Calculated properties

With r²SCAN+rVV10, we obtain for one H2 molecule on free-standing monolayer 1H-WSe2 with one Se vacancy in the upper face (dissociated and chemisorbed) (remark: one such state, which may not be the lowest) a total magnetization of 0.00 Bohr magnetons.
With ωB97M-V//ωB97X-D3(BJ), we obtain for gaseous ReO(OH) (name: hydroxooxorhenium) a rhenium 6s content of the orbital vacated by vertical electron removal of 53 %, a rhenium 5d content of the orbital vacated by vertical electron removal of 41 %, an oxygen 2p content of the orbital vacated by vertical electron removal of 5 % and an rms radius of the hole orbital for vertical ionization of 1.5 angstrom.